Calculated properties

Crystal, Symmetry, Theory, Magnetization M [μB/atom]
Rb2AsF6, Fm-3m, r2SCAN meta-GGA, 0.00
Cr4OF11, P-1, r2SCAN+U, 0.69
Ba5Os2O9Br2, P6_3/mmc, r2SCAN meta-GGA, 0.00
yttrium chromium vanadium oxide (Y2CrVO8), F222, r2SCAN+U, 0.08
manganese ruthenium carbide (Mn21Ru2C6), Fm-3m, r2SCAN meta-GGA, 0.00
C12H12CuN2O6S, C2/c, r2SCAN+rVV10, 0.03
Nb5Mo4Fe, P4/mmm, r2SCAN meta-GGA, 0.10
Cs2Ce2VSe6, C2/m, r2SCAN+rVV10, 0.27
calcium copper oxide (CaCuO2), C2/m, r2SCAN meta-GGA, 0.00
ZrMn3Pd12 intermetallic, P4/mmm, r2SCAN meta-GGA, 0.00
Co6RhPt intermetallic, P-6m2, r2SCAN meta-GGA, 1.56
sodium uranium neptunium selenide (Na2UNp2Se6), C2/m, r2SCAN+rVV10, 0.91